- tetragonal C1 N3 Nb2 Ti2(110) surface (space group P4mm, tetragonal), 6.5 Å thin film: N12 E_vac − EF 2.80 eV
- trigonal C2 In2 Ta1 Ti3(112̄0) surface (space group P3m1, trigonal), 7.8 Å thin film: r2SCAN+SOC E_vac − EF 3.53 eV
- orthorhombic La2 Sb1(001) surface (space group Pnma, orthorhombic), 21.0 Å thin film: DFT (r2SCAN) E_vac − EF 2.67 eV
- tetragonal Hf1 Ni8(110) surface (space group I4/mmm, tetragonal), 10.7 Å thin film: vdW-DF-C09 E_vac − EF 4.54 eV